When a surface Hf atom (bonded to 4 O, and to 2 F of the adsorbate; 0.9 Å below the adsorbate-free surface's top heavy atom) beside reacted NF3 (split into N (on O) and 3 × F (on Hf)) on pristine monoclinic HfO2(001) (surface coverage 0.95 nm⁻²) is calculated with r2SCAN ΔSCF on r2SCAN+rVV10 geometries (remark: its lab check passed, but had no case like this; the surface is metastable, as it has a lower form; other products may be lower; less sure for a transition metal in a compound), the binding energy offset of the hafnium 4f7/2 photoemission peak from the substrate's own peak is 0.30 eV, the Hf 4f7/2 BE shift from the substrate line (initial-state part only) is -0.01 eV and the final-state relaxation term in BE(Hf 4f7/2) − BE(substrate Hf 4f7/2) is 0.31 eV.